Crystal	Space group	Case	Theory	Remark	Formation energy from the elements [eV per atom]	observed
GaAl4As3Sb2	R3m, #160	-	LDA	doubtful: it includes the strain energy of another functional's geometry	-0.31	-
SnPb3Se2Te2	I4/mmm	-	MS2	doubtful: it includes the strain energy of another functional's geometry	-0.38	-
Rb2Mg8YLuSb8	C2/m, #12	-	PBE	-	-0.55	-
TaS2	R-3m, #166	two-dimensional crystal, 1-layer slab	PBE	doubtful: it includes the strain energy of another functional's geometry	-1.10	-
Rb2FBr	P4/mbm	-	SevenNet-0 (machine-learned potential)	-	-2.17	-
Fe3MnPtNi	P4mm, #99	-	SevenNet-0 (machine-learned potential)	-	-0.04	-
SnO2	P6222, #180	-	LDA	doubtful: it includes the strain energy of another functional's geometry	-1.45	SnO2 (rutile, P42/mnm): formation enthalpy = -138.8 kcal/mol
BeNi3Al2	Cmmm, #65	-	PW91	doubtful: it includes the strain energy of another functional's geometry	-0.57	-
Cd6Te4SSe	Cm, #8	-	PBE	doubtful: it includes the strain energy of another functional's geometry	-0.49	-
TiSnSe4	C2/m	-	rev-vdW-DF2	-	-0.67	-
NbW2	Cmmm, #65	-	PET-OMat-S (machine-learned potential)	-	-0.03	-
CoPt2Ni	Pmmm	-	PET-OMat-S (machine-learned potential)	-	-0.10	-